First-principles data

## Mo2WZrS6Te2 (space group Cm)
rVV10 results
V/N: 21.6 Å³/atom

## SrPdNiAl5 (space group Imm2)
PBEsol results
V/N: 17.9 Å³/atom

## Ta2Nb2C5 (space group Cm)
PBEsol results
V/N: 11.8 Å³/atom

## Zr3NbGa2C2 (space group P3m1)
PET-OMAD-S (machine-learned potential) results
V/N: 15.9 Å³/atom